First-principles data

At the DFT-r2SCAN level, an interstitial Br atom in tetragonal Al1 Ti1 [#123] (bromine in its most stable position, adjacent to 2 Al and 4 Ti, with off-site displacement of host Al) (remark: run without spin, though r2SCAN would give the crystal moments) shows a q_Bader(Br) of -1.32 e and a volume of the Br atom's Bader basin of 20.3 Å³. At the DFT-r2SCAN level, Br trapped at a vacancy of N in WN [Pm-3m] (Br next to 4 W and 8 N) shows a q_Bader(Br) of -0.66 e and a volume of the Br atom's Bader basin of 17.0 Å³. At the r²SCAN on r²SCAN+rVV10 geometries level, a Br atom (bonded to 3 Y of the surface) of reacted HBr (split into Br (on Y) and H (on O)) on clean (111) facet of bixbyite-structured Y₂O₃ (θ = 0.52 nm⁻²) (remark: other products may be lower) shows a Bader charge on Br in the ground state of -0.80 e, a Q_Bader of Br (final state, incl. core-hole charge) of 0.01 e and a Bader electrons gained by the adsorbate upon core-hole creation (overestimates the charge transfer) of 0.19. According to DFT-r2SCAN, Br at a vacancy trap on the N sublattice of trigonal N1 Ta2 [#162] (most stable N vacancy site, Br with 6 Ta and 3 N neighbors) has a q_Bader(Br) of -1.13 e and a volume of the Br atom's Bader basin of 16.9 Å³.